First-principles data

crystal; space group; case; method; substitution energy [eV]
TiPdGe; P31m; Nb_{Pd} defect, substituted fraction x = 1/9; GGA-PBEsol; 0.4